Calculated properties

crystal  symmetry  case  theory  result
SbAsSe<sub>3</sub>  Pnma  carriers: holes  DFT-HSE06  HSE06 hole effective mass along the lightest direction 0.68 m_0; largest principal hole effective mass (HSE06) 1.21 m_0; assured HSE06 hole DOS effective mass 2.16 m_0; N<sub>v</sub>*K* for holes (HSE06) 3.7; assured p-type complexity factor at the HSE06 level 3.7; smallest HSE06-calculated vertical energy distance from the hole band to the next band near the VB edge 0.00 eV
AgGaGeSe<sub>4</sub>  I-4  carriers: holes  DFT-HSE06  HSE06 hole effective mass along the lightest direction 0.97 m_0; largest principal hole effective mass (HSE06) 1.13 m_0; assured HSE06 hole DOS effective mass 1.02 m_0; N<sub>v</sub>*K* for holes (HSE06) 1.4; assured p-type complexity factor at the HSE06 level 1.1; smallest HSE06-calculated vertical energy distance from the hole band to the next band near the VB edge 0.04 eV
Ag2ZnSiTe4  I-4  carriers: holes  DFT-HSE06  HSE06 hole effective mass along the lightest direction 0.30 m_0; largest principal hole effective mass (HSE06) 0.55 m_0; assured HSE06 hole DOS effective mass 0.41 m_0; N<sub>v</sub>*K* for holes (HSE06) 0.9; assured p-type complexity factor at the HSE06 level 0.9; smallest HSE06-calculated vertical energy distance from the hole band to the next band near the VB edge 0.07 eV
NbO(AsO<sub>4</sub>)  P4/n  carriers: holes  DFT-HSE06  HSE06 hole effective mass along the lightest direction 1.70 m_0; largest principal hole effective mass (HSE06) 4.58 m_0; assured HSE06 hole DOS effective mass 7.38 m_0; N<sub>v</sub>*K* for holes (HSE06) 4.9; assured p-type complexity factor at the HSE06 level 4.9; smallest HSE06-calculated vertical energy distance from the hole band to the next band near the VB edge 0.00 eV
zircon-type HfSiO<sub>4</sub>  -  carriers: holes  DFT-HSE06  HSE06 hole effective mass along the lightest direction 1.79 m_0; largest principal hole effective mass (HSE06) 5.98 m_0; assured HSE06 hole DOS effective mass 3.36 m_0; N<sub>v</sub>*K* for holes (HSE06) 1.7; assured p-type complexity factor at the HSE06 level 1.7; smallest HSE06-calculated vertical energy distance from the hole band to the next band near the VB edge 0.15 eV
AgZnInSe3  C2221  carriers: holes  DFT-HSE06  HSE06 hole effective mass along the lightest direction 0.51 m_0; largest principal hole effective mass (HSE06) 0.85 m_0; assured HSE06 hole DOS effective mass 0.60 m_0; N<sub>v</sub>*K* for holes (HSE06) 0.9; assured p-type complexity factor at the HSE06 level 0.9; smallest HSE06-calculated vertical energy distance from the hole band to the next band near the VB edge 0.03 eV
RbLiZn3O4  Cm  carriers: holes  DFT-HSE06  HSE06 hole effective mass along the lightest direction 1.21 m_0; largest principal hole effective mass (HSE06) 5.57 m_0; assured HSE06 hole DOS effective mass 2.66 m_0; N<sub>v</sub>*K* for holes (HSE06) 1.5; assured p-type complexity factor at the HSE06 level 1.5; smallest HSE06-calculated vertical energy distance from the hole band to the next band near the VB edge 0.03 eV
La<sub>3</sub>SnS<sub>6</sub> (lanthanum tin sulfide)  Cm  carriers: holes  DFT-HSE06  HSE06 hole effective mass along the lightest direction 0.99 m_0; largest principal hole effective mass (HSE06) 23.14 m_0; m*<sub>DOS</sub>,h (HSE06) 5.08 m_0; assured HSE06 hole DOS effective mass 5.08 m_0; N<sub>v</sub>*K* for holes (HSE06) 2.5; assured p-type complexity factor at the HSE06 level 2.5
Ba<sub>4</sub>Hf<sub>3</sub>TiO<sub>12</sub> (barium hafnium titanium oxide)  P4/mmm  carriers: holes  DFT-HSE06  HSE06 hole effective mass along the lightest direction 2.36 m_0; largest principal hole effective mass (HSE06) 3.96 m_0; assured HSE06 hole DOS effective mass 3.86 m_0; N<sub>v</sub>*K* for holes (HSE06) 3.9; assured p-type complexity factor at the HSE06 level 2.2; smallest HSE06-calculated vertical energy distance from the hole band to the next band near the VB edge 0.00 eV